r2SCAN+rVV10 gives the ligand transfer F* + AlH(CH3)2 → H* + AlF(CH3)2, which hands H to a top Al atom (originally bonded to 2 O and 2 F) on fluorinated α-Al2O3(0001), with 10.2 F per nm² (1.37 nm² cell) (remark: the saddle may be that of another motion; the starting site has a lower form) a TS Bader partial charge on the reacting F atom of -0.94 e and a TS Bader partial charge on the reacting H atom of -0.74 e.